DFT results

Compound	Symmetry	Functional	Remark	Energy of mixing from VWO5 and HfWO5 in the Cm structure [meV/atom]
HfVW$_{2}$O$_{10}$ (hafnium vanadium tungsten oxide)	Cm	SCAN+rVV10	doubtful: it includes the strain energy of another functional's geometry	14.62